First-principles data

A substitutional rhodium atom (RhC) in cubic C (Fd-3m) (total magnetic moment 0 μB for q = +1 and 1 μB for q = 0) was studied in HSE06 (remark: such values missed their lab check), where its relaxation energy (charge +1, from the geometry of charge 0) equals 0.32 eV, its Huang Rhys factor (charge +1, from the geometry of charge 0) equals 8.7, its effective phonon energy (charge +1, along the +1/0 configuration coordinate) equals 37 meV, its relaxation energy (charge 0, from the geometry of charge +1) equals 0.30 eV, its Huang Rhys factor (charge 0, from the geometry of charge +1) equals 8.6 and its effective phonon energy (charge 0, along the +1/0 configuration coordinate) equals 35 meV.

A Ga atom (neighbours O at 1.88, 1.92, 2.00, 2.01 and 2.03 Å; nearest metal Ga at 2.85 Å; 4.36 Å from the defect) at an O vacancy with two H 2.3 and 2.4 Å away (charge +1; as H2; the missing O was bonded to 3 Ga; the metals nearest to the vacant site are Ga at 1.7 Å, Ga at 2.6 Å, Ga at 2.8 Å, Ga at 2.9 Å and Ga at 3.4 Å) in amorphous oxide of Ga and Zn in the atomic ratio 5:1 was studied in LAK on r2SCAN geometries (remark: not checked against measurements; a learned potential made the glass; the isotropic part lacks core polarization; this form is never the stable one in HSE06), where its isotropic ⁶⁹Ga hyperfine coupling equals 73.1 MHz, its principal ⁶⁹Ga hyperfine value (smallest in size) equals 70.3 MHz, its principal ⁶⁹Ga hyperfine value (middle in size) equals 70.4 MHz and its principal ⁶⁹Ga hyperfine value (largest in size) equals 78.5 MHz.

Within r2SCAN, W solute atom at a CSL interface of Cu(111) and Ru(0001) (Cu-site substitution (most open site), one solute atom every 0.72 nm², 13:12 lattice match of surface cells, rotated 16.1°, Ru under -2.7% and -2.7% strain) (remark: not checked against measurements; an idealized interface, with no sites tried inside the Ru) is found to have a segregation energy from a substitutional site in bulk Cu (negative if bound) of -1.23 eV.

the gas-phase dissociation MeSH⁺ → SMe⁺ (rearranged) + H (parent molecule: methanethiol) was studied in ωB97M-V//ωB97X-D3(BJ) (remark: not checked against measurements), where its dissociation energy at 0 K equals 2.18 eV.